First-principles data

Crystal, Space group, Case, Functional, Remark, Result
CoSi2, No. 225, "platinum impurity atoms dissolved, rich limits set by the pure elements or spontaneous vacancies, ignoring other compounds", PBEsol on r2SCAN geometries, the same calculation in r2SCAN missed its lab check; this route is in doubt, "Co-rich equilibrium activation enthalpy of diffusion via V_Si, with its most stable site as the zero of energy 3.53 eV; Si-rich equilibrium activation enthalpy of diffusion via V_Si, with its most stable site as the zero of energy 6.25 eV"
MoSi2, No. 139, "zinc impurity atoms dissolved, rich limits set by the pure elements or spontaneous vacancies, ignoring other compounds", optB86b-vdW on r2SCAN geometries, the same calculation in r2SCAN missed its lab check; may not be converged with the cell's size; this route is in doubt, "Mo-rich equilibrium activation enthalpy of diffusion via V_Si, with its most stable site as the zero of energy 2.42 eV; Si-rich equilibrium activation enthalpy of diffusion via V_Si, with its most stable site as the zero of energy 3.10 eV"
NiSi, No. 62, "gold impurity atoms dissolved, rich limits set by the pure elements or spontaneous vacancies, ignoring other compounds", PBEsol on r2SCAN geometries, the same calculation in r2SCAN missed its lab check, "Ni-rich equilibrium activation enthalpy of diffusion via V_Si, with its most stable site as the zero of energy 2.27 eV; Si-rich equilibrium activation enthalpy of diffusion via V_Si, with its most stable site as the zero of energy 4.65 eV"
TaSi2, P6222, "dissolved Pt, rich limits set by the pure elements or spontaneous vacancies, ignoring other compounds", r²SCAN, this method missed its lab check, "Ta-rich equilibrium activation enthalpy of diffusion via V_Si, with its most stable site as the zero of energy 2.11 eV; Si-rich equilibrium activation enthalpy of diffusion via V_Si, with its most stable site as the zero of energy 2.80 eV"
TiSi2, Fddd, "dissolved Mg, rich limits set by the pure elements or spontaneous vacancies, ignoring other compounds", PBEsol on r2SCAN geometries, the same calculation in r2SCAN missed its lab check, "Ti-rich equilibrium activation enthalpy of diffusion via V_Si, with its most stable site as the zero of energy 2.57 eV; Si-rich equilibrium activation enthalpy of diffusion via V_Si, with its most stable site as the zero of energy 4.42 eV"
WSi2, No. 139, "aluminum impurity atoms dissolved, rich limits set by the pure elements or spontaneous vacancies, ignoring other compounds", optB86b-vdW on r2SCAN geometries, the same calculation in r2SCAN missed its lab check; may not be converged with the cell's size; this route is in doubt, "W-rich equilibrium activation enthalpy of diffusion via V_Si, with its most stable site as the zero of energy 2.23 eV; Si-rich equilibrium activation enthalpy of diffusion via V_Si, with its most stable site as the zero of energy 2.69 eV"